{"formula": "gas-phase reaction Mo(MeCp)(CO)(NO) + Si(OH)(OSiH3)3 → MoH(OSi(OSiH3)3)(MeCp)(CO)(NO)", "case": "second reactant: a molecular model of a lone silanol; surface modeled: silica", "xc": "ωB97X-D3(BJ)", "Hirshfeld charge of Mo in the first reactant [e]": 0.43, "reacting H-O bond distance in reactant 2 [angstrom]": 0.96, "MBO of the reacting H–O bond in reactant 2": 0.93}
{"formula": "the gas-phase oxidative addition MoHCp(CO)2 + N2H4 → MoH(NH2)2Cp(CO)2", "xc": "ωB97X-D3(BJ)", "Hirshfeld charge of Mo in the first reactant [e]": 0.36, "reacting N–N bond distance in reactant 2 [angstrom]": 1.42, "Mayer bond order for the N-N bond of the second reactant that undergoes reaction": 1.08, "q_Hirshfeld(N) at the reaction site in reactant 2 [e]": -0.23}
{"formula": "gas-phase reaction MoCp2 + cyclo[NHSiH2NHSiH2] → MoH(cyclo[NSiH2NHSiH2])Cp2", "case": "second reactant: a molecular model of a silazane ring of two Si; surface modeled: silicon nitride", "xc": "ωB97X-D3(BJ)", "Hirshfeld charge of Mo in the first reactant [e]": 0.36}